DFT results

* InBN2 [I-42d], (110) surface, 4.8 Å film: HSEsol (remark: doubtful: it includes the strain energy of another functional's geometry) surface energy 1.39 J/m²
* (11-20) In2Ga2N3As surface [R3m], thickness t = 7.1 Å: PET-OMat-S (machine-learned potential) surface energy 0.69 J/m²
* Cd4SnS5 [I4/mmm], (100) surface, 7.7 Å film: MACE-MPA-0 (machine-learned potential) surface energy 0.36 J/m²
* Ca3Pd [Pnma], (100) surface, 7.7 Å film: optPBE-vdW (remark: doubtful: it includes the strain energy of another functional's geometry) surface energy 0.65 J/m²
* (101) Pt2Ni3 surface [I4/mmm], thickness t = 10.6 Å: r²SCAN surface energy 2.11 J/m²
* LaGa2Al4 [Cmmm], (100) surface, 4.2 Å film: r²SCAN surface energy 0.94 J/m²
* Ca2Y2Au3 [R-3m], (10-11) surface, 8.5 Å film: SCAN+rVV10 (remark: doubtful: it includes the strain energy of another functional's geometry) surface energy 0.96 J/m²
* (100) Au4Ag3Sn2 surface [C2/m], thickness t = 8.7 Å: PBEsol (remark: doubtful: the cells may differ in a second way, such as a distortion that only some of them made, so their differences needn't come from the stated change) surface energy 0.80 J/m²